{"compound": "ordered Al0.25Sc0.5In0.25N", "space_group": "P2/m, No. 10", "method": "MACE-MPA-0 (machine-learned potential)", "GH [GPa]": 124.3, "Hill-averaged Young's modulus [GPa]": 311.1, "ν_VRH": 0.251, "isotropic aggregate VP [km/s]": 8.314, "transverse sound velocity vt of the polycrystalline aggregate [km/s]": 4.794, "elastic Debye temperature θD [K]": 711.7}
{"compound": "Y2Ir4InGe3", "space_group": "P-4m2", "method": "PET-OMat-S (machine-learned potential)", "GH [GPa]": 34.28, "Hill-averaged Young's modulus [GPa]": 95.30, "elastic tensor component C11 [GPa]": 172.7, "elastic tensor component C12 [GPa]": 129.7, "elastic tensor component C13 [GPa]": 127.0, "elastic tensor component C33 [GPa]": 187.8}
{"compound": "CoPtAg2Al4", "space_group": "P4mm", "method": "DFT-PBEsol", "GH [GPa]": 41.72, "Hill-averaged Young's modulus [GPa]": 113.7, "elastic tensor component C11 [GPa]": 191.0, "elastic tensor component C12 [GPa]": 99.63, "elastic tensor component C13 [GPa]": 127.9, "elastic tensor component C33 [GPa]": 149.9}
{"compound": "AgIn3Sb2Te2", "space_group": "P-4m2", "method": "DFT-PBEsol", "GH [GPa]": 16.91, "Hill-averaged Young's modulus [GPa]": 44.91, "elastic tensor component C11 [GPa]": 70.43, "elastic tensor component C12 [GPa]": 24.32, "elastic tensor component C13 [GPa]": 36.16, "elastic tensor component C33 [GPa]": 57.12}
{"compound": "FePd4Ni4", "space_group": "C2/m", "method": "EAM (force field)", "GH [GPa]": 47.04, "Hill-averaged Young's modulus [GPa]": 128.2, "ν_VRH": 0.363, "isotropic aggregate VP [km/s]": 4.632, "transverse sound velocity vt of the polycrystalline aggregate [km/s]": 2.148, "elastic Debye temperature θD [K]": 306.6}
{"compound": "Cl4CsIn2Tl", "space_group": "P2/m, No. 10", "method": "DFT-PBEsol", "GH [GPa]": 6.54, "Hill-averaged Young's modulus [GPa]": 17.78, "ν_VRH": 0.359, "isotropic aggregate VP [km/s]": 2.607, "transverse sound velocity vt of the polycrystalline aggregate [km/s]": 1.221}
{"compound": "Be4CdS2Se3", "space_group": "Imm2, No. 44", "method": "PET-OMAD-S (machine-learned potential)", "GH [GPa]": 41.76, "Hill-averaged Young's modulus [GPa]": 105.8, "ν_VRH": 0.267, "isotropic aggregate VP [km/s]": 5.570, "transverse sound velocity vt of the polycrystalline aggregate [km/s]": 3.140, "elastic Debye temperature θD [K]": 399.7}
{"compound": "B2PdPt5", "space_group": "Immm, No. 71", "method": "MACE-MPA-0 (machine-learned potential)", "GH [GPa]": 56.41, "Hill-averaged Young's modulus [GPa]": 156.1, "ν_VRH": 0.383, "isotropic aggregate VP [km/s]": 4.229, "transverse sound velocity vt of the polycrystalline aggregate [km/s]": 1.841, "elastic Debye temperature θD [K]": 258.3}
{"compound": "AgAl2S4", "space_group": "P-42m", "method": "MACE-MPA-0 (machine-learned potential)", "GH [GPa]": 15.07, "Hill-averaged Young's modulus [GPa]": 39.81, "elastic tensor component C11 [GPa]": 48.54, "elastic tensor component C12 [GPa]": 36.62, "elastic tensor component C13 [GPa]": 27.44, "elastic tensor component C33 [GPa]": 53.50}
{"compound": "CuLu3Se7Si", "space_group": "P63, No. 173", "method": "PET-MAD-S 1.6+D3(BJ) (machine-learned potential)", "GH [GPa]": 25.24, "Hill-averaged Young's modulus [GPa]": 66.23, "elastic tensor component C11 [GPa]": 109.4, "elastic tensor component C12 [GPa]": 45.20, "elastic tensor component C13 [GPa]": 48.79, "elastic tensor component C33 [GPa]": 57.08}
{"compound": "Co3Rh5", "space_group": "P4/mmm, No. 123", "method": "MACE-MPA-0 (machine-learned potential)", "GH [GPa]": 120.8, "Hill-averaged Young's modulus [GPa]": 309.2, "elastic tensor component C11 [GPa]": 426.9, "elastic tensor component C12 [GPa]": 99.92, "elastic tensor component C13 [GPa]": 182.1, "elastic tensor component C33 [GPa]": 325.8}
{"compound": "LaZn3O4", "space_group": "Pm-3n", "method": "SevenNet-0 (machine-learned potential)", "GH [GPa]": 31.24, "Hill-averaged Young's modulus [GPa]": 86.77, "elastic tensor component C11 [GPa]": 196.6, "elastic tensor component C12 [GPa]": 96.85, "elastic tensor component C44 [GPa]": 22.63, "ν_VRH": 0.389}